1. α-quartz SiO2 (P3221), H(i)–C(O) center, C1 geometry, q = -1: HSE06 at r²SCAN's lattice carbon–hydrogen bond distance in the defect center 1.084 Å